Calculated properties

Zr2V3W (#166) | DFT (LDA) | density of states within about 0.4 eV of the Fermi level: 1.399 states/eV per atom
SnGeS4 (#82), 1 + 1 superlattice | GLLB-SC | mean electron mass: 0.45 electron masses
tetragonal perovskite PbTiO3 | mBEEF | median energy of the optical transitions: 6.729 eV
HfPtCo2Ni2 (#44), 3 + 3 superlattice | DFT-PBEsol | volume: 12.4 Å³ per atom
HfZr2Rh3 (#71) | PET-MAD-S 1.6 (machine-learned potential) | shear modulus (Hill average): 50.53 GPa | Young's modulus (Hill average): 137.6 GPa | Poisson's ratio (Hill average): 0.362 | longitudinal speed of sound in a polycrystal: 4.755 km/s | transverse speed of sound in a polycrystal: 2.213 km/s | elastic Debye temperature: 283.3 K
U2CuNiP4 (#115), 1 + 1 superlattice | PET-OMat-S (machine-learned potential) | energy of formation: -0.74 eV per atom
CoPdNi6Ge4 (#99), 2 + 2 superlattice | DFT-PBEsol | density of states within about 0.4 eV of the Fermi level: 0.499 states/eV per atom
BaSrCd2Bi2H2 (P4mm), 1 + 1 superlattice | r²SCAN+D4 | hole mass (harmonic mean over directions): 0.253 m_e | median energy of the optical transitions: 3.065 eV